With HSE06 on r²SCAN geometries, we obtain for an In atom (with a share of the trapped electrons; neighbours O at 2.19, 2.22, 2.25 and 2.42 Å; nearest metal In at 2.93 Å; 1.65 Å from the defect) at an O vacancy (charge 0; the missing O was bonded to 2 In and 1 Zn; nearest metals In at 1.6 Å, In at 1.7 Å, Zn at 2.2 Å, Ga at 3.2 Å and Zn at 3.3 Å) in low-density a-InGaZnO4 (ρ = 5.24 g/cm³) (remark: such values missed their lab check, which had only other elements; a learned potential made the glass) a quadrupole coupling C_Q of ¹¹⁵In of 330 MHz and a field-gradient asymmetry η of 0.82.